Calculated properties

## HfTi2C in Cmmm, (100) surface, 9.2 Å film
HSE06 hybrid DFT results
density of states N(E) averaged over approximately EF ± 0.2 eV: 0.633 states/eV per atom

## ZrPdSn in Pnma, (100) surface, film thickness 13.0 Å
HSE06 hybrid DFT results
density of states N(E) averaged over approximately EF ± 0.2 eV: 0.339 states/eV per atom

## ScTaGa in P4/nmm, (001) surface, film thickness 14.9 Å
rev-vdW-DF2 results
remark: doubtful
density of states N(E) averaged over approximately EF ± 0.2 eV: 0.551 states/eV per atom

## CaMgYZn in F-43m
r2SCAN+SOC results
density of states N(E) averaged over approximately EF ± 0.2 eV: 0.631 states/eV per atom
mean Fermi velocity ⟨vF⟩: 5.010 10⁵ m/s

## TiTaW in P3m1, (11-20) surface, 11.3 Å film
HSE06 hybrid DFT results
density of states N(E) averaged over approximately EF ± 0.2 eV: 0.778 states/eV per atom

## Au4Cu5Zn, (100) film, about 13 Å thick (on the ordered crystal's own axes), with Pt for the outermost Au
WC results
density of states N(E) averaged over approximately EF ± 0.2 eV: 0.320 states/eV per atom

## Fe2CoPt3, (010) film, about 11 Å thick ({110} on the underlying tetragonal axes), with Ru for the outermost Fe
HSE06 hybrid DFT results
density of states N(E) averaged over approximately EF ± 0.2 eV: 0.429 states/eV per atom
spin polarisation in the vicinity of the Fermi level: -37.32 %
highest spin moment of any atom: 3.587 μ_B

## ZrW2MoN2 in P4mm, (110) surface, 4.3 Å film
HSE06 hybrid DFT results
remark: doubtful
density of states N(E) averaged over approximately EF ± 0.2 eV: 0.632 states/eV per atom

## CaNi2Ga2 in P4/nmm, (100) surface, film thickness 6.2 Å
HISS results
density of states N(E) averaged over approximately EF ± 0.2 eV: 0.350 states/eV per atom

## Hf2AgZn2 in P4/mbm
DFT (PBEsol) results
density of states N(E) averaged over approximately EF ± 0.2 eV: 0.624 states/eV per atom
Hill-averaged shear modulus GH: 60.41 GPa
VRH Young's modulus: 156.6 GPa
elastic tensor component C11: 193.5 GPa
elastic tensor component C12: 88.20 GPa
elastic tensor component C13: 109.5 GPa

## CaAu2GaGe in P4/nmm
DFT (PBEsol) results
density of states N(E) averaged over approximately EF ± 0.2 eV: 0.401 states/eV per atom

## Sc3Se in I-4, (110) surface, film thickness 7.8 Å
HISS results
density of states N(E) averaged over approximately EF ± 0.2 eV: 0.564 states/eV per atom